Simulation summary

1. SnPdNd (P-62m): r²SCAN wavelength of the reflectance dip 510 nm, reflectance at the dip 45 %